H₂FeSO₅ (space group C2/c), fluorine at the oxygen position (4-fold site), sublattice concentration 1/20 by DFT (LDA) → substitution energy E_sub 1.20 eV
Ta₂SSe₃ (space group P3m1), arsenic at the selenium position (site 3 of 3), sublattice concentration 1/12 by DFT-r2SCAN (remark: doubtful: it includes the strain energy of another functional's geometry) → substitution energy E_sub 1.74 eV
Ni4GeSi (space group Pmn21), Bi substituting for Si, 1 in 4 by DFT-PBEsol → substitution energy E_sub 3.17 eV
GeSi₃O₈ (space group Cmmm), aluminum at the silicon position (site 2 of 2), sublattice concentration 1/6 by rSCAN (remark: doubtful: it includes the strain energy of another functional's geometry) → substitution energy E_sub 0.88 eV
Al₃InAsPSb₂ (space group Pmm2), tellurium at the arsenic position, sublattice concentration 1/4 by DFT-PBE → substitution energy E_sub 0.74 eV
Ta₃CN₂ (space group P6̄m2), vanadium at the tantalum position (next to 6 N), sublattice concentration 1/12 by PET-OMAD-S (machine-learned potential) → substitution energy E_sub 0.38 eV
rock-salt CsCl, potassium at the cesium position, sublattice concentration 1/16 by DFT-r2SCAN → substitution energy E_sub 0.18 eV
CdSnSe₂ (space group P4/mmm), gallium at the cadmium position, sublattice concentration 1/8 by DFT-r2SCAN (remark: doubtful) → substitution energy E_sub 0.38 eV